Simulation summary

Compound, Symmetry, System, Method, Remark, Result
hydroxylated m-ZrO₂(1̄11) at a bridging OH coverage of 4.5 nm⁻², -, "surface Zr atom (bonded to 6 O, and to Cl of the adsorbate; 1.5 Å below the adsorbate-free surface's top heavy atom) beside intact adsorbed AlMe2Cl, surface coverage 0.75 nm⁻²", r²SCAN on r²SCAN+rVV10 geometries, "partly dissociated, with a bond stretched by over 18%; a bond of the surface opens", "Q_Bader of Zr (ground state) 2.64 e; net Bader charge of the core-ionized zirconium atom, core-hole charge included 2.68 e"
amorphous Al2O3 with 7.2 OH per nm², -, "Zr atom (bonded to 3 N and 5 C) of intact adsorbed ZrCp(NMe2)3, coverage 0.45 per nm²", r²SCAN on r²SCAN+rVV10 geometries, "one small patch, and a learned potential made the glass; the surface is metastable, as it has a lower form; at best metastable, as a reacted form is lower; a bond of the surface opens", "Q_Bader of Zr (ground state) 2.27 e; net Bader charge of the core-ionized zirconium atom, core-hole charge included 2.13 e; screening electrons gained by the adsorbate with the core hole (Bader count, which overstates charge transfer) 0.10"
"dehydrated a-SiO₂ surface carrying free OH groups (1.4 per nm²) alongside strained, exposed Si atoms", -, "Zr atom (bonded to 3 N and 5 C, and to O of the surface) of intact adsorbed ZrCp(NMe2)3, surface coverage 0.69 nm⁻²", r²SCAN on r²SCAN+rVV10 geometries, "one small patch, and a learned potential made the glass; the surface is metastable, as it has a lower form; partly dissociated, with a bond stretched by over 18%; at best metastable, as a reacted form is lower", "Q_Bader of Zr (ground state) 2.31 e; net Bader charge of the core-ionized zirconium atom, core-hole charge included 2.17 e; screening electrons gained by the adsorbate with the core hole (Bader count, which overstates charge transfer) 0.22"
monoclinic HfO₂, P2₁/c, "Zr–Cu complex (Zr_Hf–Cuᵢ), charge +3, atom: Zr with 7 O at 2.04 to 2.32 Å, part of the defect", DFT-r2SCAN, -, QTAIM atomic charge of Zr in the ground state 2.69 e
Ni2Si, Pnma, "Zr on Ni's site, the lowest of the inequivalent sites", DFT-r2SCAN, -, Bader charge on Zr 1.54 e; magnetic moment on the Zr atom 0 Bohr magnetons; V_rel 15.0 Å3; d_min(Zr-Si) 2.60 Å; d_min(Zr-Ni) 2.62 Å
an extra Zr atom in amorphous Ni55W45, -, "relaxed from the largest voids, mean over sites", DFT-r2SCAN, a learned potential made the glass, "Bader charge of Zr at its equilibrium site 1.51 e; VB(Zr), relaxed site 12.3 Å3; magnetic moment of Zr at its equilibrium site 0 Bohr magnetons; distance from Zr to its nearest neighbor at rest 2.52 Å"
TaSi2, P6222, Zr on Ta's site, DFT-r2SCAN, -, Bader charge on Zr 1.32 e; magnetic moment on the Zr atom 0 Bohr magnetons; V_rel 5.6 Å3; d_min(Zr-Si) 2.64 Å; d_min(Zr-Ta) 3.24 Å
Zr single atom + V_Se(top) in free-standing GaSe monolayer, -, "adatom arriving from the upper side, at its relaxed position", r²SCAN+rVV10, -, Bader charge on the Zr atom 1.31 e; Hirshfeld spin moment of Zr 0.00 Bohr magnetons; total spin magnetic moment 0.0 Bohr magnetons; shortest Zr–Ga interatomic distance 2.62 Å; shortest Zr–Se interatomic distance 2.77 Å